First-principles data

According to DFT (r2SCAN), Pa₂Rh₂Sn (space group #127) has a density of 12.42 g/cc, an E_coh per atom of 6.23 eV atom⁻¹ and an electronic density of states at the Fermi level N(EF) of 0.696 per eV per atom. According to r2SCAN+rVV10, Ag₃SbTe₃ (space group #148) has a ΔHf of -0.06 eV atom⁻¹.